[DFT (PBEsol)] Cu6Sr2As5 (I4/mmm): formation energy = -0.40 eV per atom
[DFT (r2SCAN)] Hg2CuBS4 (I-4), Zn at the Hg position (site 1 of 2), 1/8 substitution: cell parameter a = 5.467 Å, lattice parameter c = 10.10 Å, average of the 4 shortest interatomic distances from the doping site = 2.369 Å, change in average atomic volume = -1.820 %
[LDA+SOC] SbSe2 (C2/m), 2D slab, 1-layer slab: EA = 4.32 eV
[LAK] Pt3Al (I4/mcm), Pb substituting for Al, 1 in 8: near-Fermi-level density of states (DOS, window half-width ≈ 0.4 eV) = 0.503 states/eV per atom
[r2SCAN-L] Ga2Zn2Pt2Sc (0001) (R-3m), 13.8 Å slab: near-Fermi-level density of states (DOS, window half-width ≈ 0.2 eV) = 0.498 states/eV per atom
[DFT (PBEsol)] Zn3MgCd2S6 (Pm): mean atomic volume = 21.6 A^3/atom
[vdW-DF3-opt2] Ge2Si (001) (P2/m), hydrogen-terminated film, 9.7 Å thick: calculated electronic band gap = 0.80 eV
[HISS] Mg2V2O7 (C2/m), (110) surface, 5.0 Å film: EA = 4.00 eV
[hybrid DFT (HSE06)] Zn7S4Se3 (Cm), neutral S vacancy (site 1 of 4), 28-atom cell, from the pure elements: E_form = 3.95 eV
[HISS+SOC] Sn3La4Sr2O2 (101) (I4/mmm), 9.7 Å slab: calculated direct band gap = 0.344 eV
[DFT (PBEsol)] Pd5PtY2 (Pbam), neutral Pt-on-Y antisite defect, 32 atoms/cell: near-Fermi-level density of states (DOS, window half-width ≈ 0.4 eV) = 0.697 states/eV per atom
[hybrid DFT (HSE06)] CaMg2Zn9 (C2/m): calculated electronic band gap = 0.00 eV
[hybrid DFT (HSE06)] In2AsBi (110) (I-42d), 4.6 Å slab (remark: doubtful: it includes the strain energy of another functional's geometry): surface energy per unit area = 0.30 J/m2
[SOGGA11-X] Zn2AgCa2P3 (P63/mmc) (remark: doubtful): calculated largest spacing between adjacent energy levels near the Fermi level = 1.825 eV, calculated electronic gap between occupied and empty levels = 1.825 eV
[MS-PBEl] Ni2NdP2 (I4/mmm) (remark: doubtful: the cell isn't fully relaxed): calculated electronic band gap = 0.00 eV
[DFT-LDA] AuMgSr2 (110) (P4/mmm), 10.8 Å slab: near-Fermi-level density of states (DOS, window half-width ≈ 0.2 eV) = 0.755 states/eV per atom
[DFT (r2SCAN)] ZrZn2F8 (001) (C2/m), 4.3 Å slab: EA = 3.14 eV
[DFT (r2SCAN)] scandium thiophosphate, Ti at the Sc position in a sheet, 1/6 substitution: EA = 4.63 eV
[PET-OMat-S (machine-learned potential)] Zn4NiRh3 (P4/mmm), Mn at the Ni position, 1/4 substitution: ΔE_sub = 0.36 eV
[DFT (PBEsol)] AuNi2Sc (P4/mmm), neutral Sc-on-Au antisite defect, 32 atoms per supercell, pure elements as reference: E_form = 1.13 eV
[HISS] NaCuBrI (P3m1), (11-20) surface, 4.3 Å film: VBM depth below vacuum = 6.40 eV
[hybrid DFT (HSE06)] AgScSe2 (100) (P212121), 6.0 Å slab: EA = 3.81 eV
[mBEEF] Ga3NPAs (Cm): near-Fermi-level density of states (DOS, window half-width ≈ 0.4 eV) = 0.023 states/eV per atom
[r2SCAN+SOC] RuIrPd (P3m1), (11-20) surface, 6.8 Å film (remark: doubtful: it includes the strain energy of another functional's geometry): surface energy per unit area = 2.68 J/m2